Calculated properties

| crystal | case | functional | remark | net s spin on the atom (in its PAW sphere) [electrons] | net p spin on the atom (in its PAW sphere) [electrons] | net d spin on the atom (in its PAW sphere) [electrons] |
|---|---|---|---|---|---|---|
| non-crystalline InGaZnO$_4$ | Zn atom (neighbours O at 2.07, 2.08, 2.10 and 2.15 Å; H at 1.65 Å; nearest metal Zn at 2.74 Å; 1.65 Å from the defect) at an O vacancy holding one H (charge 0; as H on metal; the missing O was bonded to 1 In and 3 Zn; nearest metals In at 1.6 Å, Zn at 2.2 Å, Zn at 2.3 Å, Zn at 3.0 Å and In at 3.2 Å) | LAK on r²SCAN geometries | a learned potential made the glass; it may ionize in a larger cell; this form is never the stable one in HSE06 | 0.050 | 0.034 | 0.006 |